4H-SiC [No. 186], In_Si defect, 4H polytype, charge 0, spin 1/2, on the hexagonal site of Si, about C1 symmetry, nucleus: Si with 4 C at 1.85 to 1.89 Å, 1.85 Å from the atom with the most spin
functional: DD-PBE0 on HSE06 geometries
remark: the isotropic part lacks core polarization
²⁹Si a_iso: 16.3 MHz
²⁹Si anisotropic HFCC A_aniso (A∥ = A_iso + 2A_aniso): 0.22 MHz